First-principles data

[r2SCAN] interstitial fluorine in amorphous indium gallium zinc oxide (In:Ga:Zn = 3:1:2), fluoride bridging three In atoms when the charge is -1, In–F bonds 2.09 Å, 2.30 Å and 2.56 Å long, E_F at the conduction band bottom, F chemical potential taken from ½F2 (remark: a learned potential made the glass; not checked against measurements; one site in one model): formation energy in charge state -1 = -2.80 eV
[HISS] an interstitial N2 molecule in amorphous In-Zn oxide (In:Zn = 1:1), at a site beside a void where it rests at charge 0 as an N2 molecule, with N bonded to In at 2.41 Å, and N bonded to no metal, Fermi level at the conduction band minimum, against N2 gas (remark: a learned potential made the glass; not checked against measurements; without dispersion; one site in one model): formation energy in charge state 0 = 1.38 eV
[r2SCAN+rVV10//rev-vdW-DF2] CH3CH2O adsorbed on the Mo(110) surface precovered with 2.7 × 10^14 CH2CHCH2/cm², supercell area of 1.12 nm² (remark: the same calculation in rev-vdW-DF2 missed its lab check on clean surfaces): E_f [CH4(g)/H2O(g)/H2(g) reference] = 0.14 eV, change in adsorption energy relative to the clean surface (positive = weaker binding) = 0.28 eV
[HSE06 (relaxed in HSE06)] substitutional F at the O site in amorphous InGaZnO4, O site, original bond lengths 2.02 Å (Ga) and 2.11, 2.16, 2.29 Å (In), Fermi energy at the CBM, relative to ½F2 and ½O2 (remark: a learned potential made the glass; not checked against measurements; one site in one model): formation energy in charge state +1 = -0.97 eV, formation energy in charge state -1 = 1.83 eV
[HSE06] interstitial O near the interface of SiO2 on Si3N4, 0.5 Å into the amorphous Si3N4 from interface 1, bonded to 2 Si at charge +1, bonded to 2 Si at charge -2, Fermi level at the VBM of amorphous Si3N4, against O2 molecules (remark: one site in one model; not checked against measurements): defect formation energy in charge state +1 = -1.20 eV, defect formation energy in charge state 0 = -0.91 eV
[optB88-vdW//rev-vdW-DF2] atomic H adsorbed on Ru(10-15) precovered with 1.8 PhEt per nm², 1.69 nm² cell, PhEt: ethylbenzene (remark: the same calculation in rev-vdW-DF2 missed its lab check on clean surfaces): formation energy relative to H2(g) = -0.61 eV
[rev-vdW-DF2] cyclo[CH(SiH)CHCHCHCH]* on Co/Si-terminated CoSi2(110) (remark: this method missed its lab check): E_f [SiH4(g)/CH4(g)/H2(g) reference] = 4.47 eV
[optB88-vdW//rev-vdW-DF2] COOH adsorbed on Si-terminated C54-TiSi2(111) (remark: the same calculation in rev-vdW-DF2 missed its lab check): E_f [H2O(g)/CH4(g)/H2(g) reference] = 1.64 eV
[RPBE//rev-vdW-DF2] atomic Ir adsorbed on Ir(111) precovered with 7.8 CO per nm², supercell area of 1.03 nm² (remark: the same calculation in rev-vdW-DF2 missed its lab check on clean surfaces): formation energy relative to Ir(s) = 2.12 eV, change in adsorption energy relative to the clean surface (positive = weaker binding) = 0.40 eV
[rev-vdW-DF2] H adatom on the Rh(111) surface with an initial CH2CHCH2 areal density of 3.0 nm⁻², supercell area of 1.01 nm² (remark: this method missed its lab check on clean surfaces): formation energy relative to H2(g) = -0.50 eV, change in adsorption energy relative to the clean surface (positive = weaker binding) = 0.02 eV
[optB88-vdW//rev-vdW-DF2] NbCp2 adsorbed on Si-terminated NbSi2(10-12) (remark: the same calculation in rev-vdW-DF2 missed its lab check): formation energy E_f with respect to solid niobium and gaseous CH4 and H2 = 9.54 eV
[RPBE//rev-vdW-DF2] AlHCl on Co(0001) (remark: the same calculation in rev-vdW-DF2 missed its lab check): reaction energy for formation from Al(s) and HCl(g) = -1.31 eV
[r2SCAN+rVV10//rev-vdW-DF2] CHC on the Si-terminated PtSi(011) surface (axes b < a < c) (remark: the same calculation in rev-vdW-DF2 missed its lab check): formation energy relative to CH4(g) and H2(g) = 3.74 eV
[rev-vdW-DF2] CH3NHCH2CH2 on Ni(111) (remark: this method missed its lab check): E_f [CH4(g)/NH3(g)/H2(g) reference] = 1.83 eV
[RPBE//rev-vdW-DF2] CH3C(C)C(C)CH3 adsorbed on Ru/Si-terminated CsCl-type RuSi(110) (remark: the same calculation in rev-vdW-DF2 missed its lab check): formation energy relative to CH4(g) and H2(g) = 8.30 eV
[HISS] O vacancy binding two H atoms in amorphous In-Ga-Zn-O (In:Ga:Zn = 5:1:6), averaged across sites, E_F at the CBM, relative to half the O2 and half the H2 energies (remark: a learned potential made the glass; not checked against measurements; some of its traps are shallow in r2SCAN, and may ionise in a larger cell): formation energy in charge state 0 = 3.58 eV
[HISS] N dopant at the O site of amorphous In-Zn-O with cation ratio In:Zn = 1:2, oxygen position formerly bound to zinc (1.88 Å) and indium (2.03, 2.05 Å), electron chemical potential at the CBM, atomic references ½N2 and ½O2 (remark: a learned potential made the glass; not checked against measurements, and a related check on crystals missed; a single hole may be bound too weakly; one site in one model): formation energy in charge state 0 = 4.62 eV
[RPBE//rev-vdW-DF2] atomic N adsorbed on N-terminated ε-TaN(10-11) (remark: the same calculation in rev-vdW-DF2 missed its lab check): formation energy relative to NH3(g) and H2(g) = -0.42 eV
[r2SCAN] interstitial O in amorphous In-Zn oxide (In:Zn = 2:1), at a site where it rests at charge 0 as a peroxide ion, with O bonded to Zn at 2.08 Å, In at 2.18 Å, In at 2.44 Å, and O bonded to In at 2.26 Å, In at 2.27 Å, Fermi level at the conduction band minimum, against ½O2 (remark: a learned potential made the glass; not checked against measurements, and a related check on crystals missed; one site in one model; includes a lasting rearrangement of the glass): formation energy in charge state -2 = -0.37 eV
[rev-vdW-DF2] CHOH adsorbed on the Si-terminated Mo5Si3(110) surface (remark: this method missed its lab check): E_f [CH4(g)/H2O(g)/H2(g) reference] = 1.41 eV
[r2SCAN] O vacancy near the amorphous Al2O3/amorphous In3GaZn2O8 interface, at a depth of 5.4 Å in amorphous In3GaZn2O8 from interface 1, with 3 In and 1 Zn nearest neighbors, E_F = E_VBM of a-In3GaZn2O8, relative to molecular O2 (remark: one site in one model; a charge may be bound only by the small cell; not checked against measurements): defect formation energy in charge state +1 = 2.17 eV
[DD-PBE0] N on O's site in amorphous Ga-Zn oxide (Ga:Zn = 5:1), at an O site originally bonded to Ga at 1.83 Å, Ga at 1.84 Å, Ga at 1.92 Å, Fermi level at the conduction band minimum, against ½N2 and ½O2 (remark: a learned potential made the glass; not checked against measurements, and a related check on crystals missed; a single hole may be bound too weakly; one site in one model): formation energy in charge state 0 = 4.80 eV
[optB88-vdW//rev-vdW-DF2] atomic Cu adsorbed on Al-terminated θ-CuAl2(001) precovered with 3.4 CH3CH(CH2)CH3 per nm², supercell area of 1.46 nm² (remark: the same calculation in rev-vdW-DF2 missed its lab check on clean surfaces; the surface itself rearranges): formation energy relative to Cu(s) = -0.21 eV, change in adsorption energy relative to the clean surface (positive = weaker binding) = -0.58 eV
[optB88-vdW//rev-vdW-DF2] Ti(CH3)(NH3)Cp2 adsorbed on N/Ti-terminated TiN(100) (remark: the same calculation in rev-vdW-DF2 missed its lab check): E_f (vs. Ti(s), CH4(g), NH3(g), H2(g)) = 9.29 eV
[HSE06 (relaxed in HSE06)] interstitial F in amorphous In-Ga oxide (In:Ga = 1:2), at a site where it rests at charge -1 as a fluoride ion, with F bonded to Ga at 1.94 Å, In at 2.28 Å, Fermi level at the conduction band minimum, against ½F2 (remark: a learned potential made the glass; not checked against measurements; one site in one model; includes a lasting rearrangement of the glass): formation energy in charge state -1 = -3.66 eV
[optB88-vdW//rev-vdW-DF2] SiI2N(C(CH3)(NCH3))(CH3) adsorbed on Si-terminated NiSi2(111) (remark: the same calculation in rev-vdW-DF2 missed its lab check): formation energy w.r.t. CH4(g), NH3(g), SiH4(g), HI(g) and H2(g) = 0.75 eV
[HISS] an O vacancy near the interface of amorphous ZrO2 on amorphous Al2O3, 2.0 Å into the amorphous Al2O3 from interface 2, at a site bonded to 3 Al + 1 Zr, Fermi level at the VBM of amorphous ZrO2, against O2 molecules (remark: one site in one model; includes a wider rearrangement of the stack; not converged with the cell's size; not checked against measurements): defect formation energy in charge state +1 = 2.55 eV
[r2SCAN] an interstitial O2 molecule in amorphous In-Ga-Zn oxide (In:Ga:Zn = 1:3:6), at a site beside a void where it rests at charge 0 as a triplet O2 molecule, with O bonded to no metal, and O bonded to Zn at 2.43 Å, Fermi level at the conduction band minimum, against O2 gas (remark: a learned potential made the glass; not checked against measurements, and a related check on crystals missed; without dispersion; one site in one model): formation energy in charge state 0 = 0.67 eV, formation energy in charge state -1 = 0.30 eV, formation energy in charge state -2 = 0.04 eV
[optB88-vdW//rev-vdW-DF2] SiICH2CHCH2 adsorbed on Si-terminated MnP-type RhSi(011) (axes b < a < c) (remark: the same calculation in rev-vdW-DF2 missed its lab check): formation energy w.r.t. CH4(g) + SiH4(g) + HI(g) + H2(g) = 0.22 eV
[r2SCAN] a C vacancy near the interface of SiO2 on 4H-SiC(11-20), 3.8 Å into the 4H-SiC from interface 2, at a site bonded to 4 Si, Fermi level at the VBM of 4H-SiC, against graphite (remark: one site in one model; includes a wider rearrangement of the stack; not checked against measurements): defect formation energy in charge state 0 = 4.16 eV, defect formation energy in charge state -1 = 6.57 eV
[HISS] O-site N dopant in amorphous InGaZnO (In/Ga/Zn = 1/3/2), replacing O that had bonds to Ga (1.79 Å), Zn (1.94 and 2.10 Å) and In (2.41 Å), n-type limit (E_F at CBM), ½N2 and ½O2 reservoirs (remark: a learned potential made the glass; not checked against measurements, and a related check on crystals missed; one site in one model): formation energy in charge state -1 = 3.75 eV
[HISS] O-site N dopant in amorphous InGaZnO (In/Ga/Zn = 1/1/4), O site with original O–Zn bond lengths of 1.94, 1.99, 2.01 and 2.02 Å, E_F at the CBM, referenced to ½N2 and ½O2 (remark: a learned potential made the glass; not checked against measurements, and a related check on crystals missed; a single hole may be bound too weakly; one site in one model; may include the glass's own relaxation): formation energy in charge state 0 = 4.70 eV